{"compound": "aqueous-phase scission of the tungsten–oxygen bond in WO2(OH)-OWO2OH (a molecular model for WO3) by the F⁻ ion", "system": "extra explicit waters: 4, etchant: 1 M, path: new group binds to the metal first", "method": "LC-ωPBE-D3(BJ)/SMD//B3LYP-D4", "remark": "this method missed its lab check; includes the metal's uptake of water; the metal may hold too few waters; forms with a further bridge, which can be much lower, were left out", "Gibbs energy ΔG of the post-reactive complex relative to the reactants at infinite separation (25 °C) [kJ/mol]": -59.4}